Simulation summary

RPBE//rev-vdW-DF2 run on adsorbed CF on Ir(100) (remark: the same calculation in rev-vdW-DF2 missed its lab check) finished: formation energy relative to CH4(g), HF(g) and H2(g) = 1.42 eV
r2SCAN+rVV10//rev-vdW-DF2 run on RhF adsorbed on Rh(111) precovered with 11.9 Zn per nm², 1.01 nm² cell (remark: the same calculation in rev-vdW-DF2 missed its lab check on clean surfaces; the slab's lower magnetic state isn't used) finished: E_f [reference phases: Rh(s), HF(g), H2(g)] = -0.70 eV, adsorption energy penalty vs. the clean surface (positive = weaker binding) = -1.72 eV